tetragonal Pb4TlSe5 (112) surface (I4/mmm)
functional: r²SCAN+rVV10
workfunction: 4.59 eV

orthorhombic WB, dilute limit of Rh doping
functional: r2SCAN
ΔH_sol(Rh): 0.26 eV
solution energy of Rh referenced to its chemical potential at saturation: 0.76 eV
change in crystal volume on incorporating a single rhodium impurity: -0.3 Å^3